PET-OMAD-S+D3(BJ) (machine-learned potential) run on Cu3 Se3 Ta1 Te1 in R3m finished: ΔH_f = -0.31 eV/atom
PET-OMat-S (machine-learned potential) run on Ag3 Cl4 Cu1 in I-42m finished: ΔH_f = -0.57 eV/atom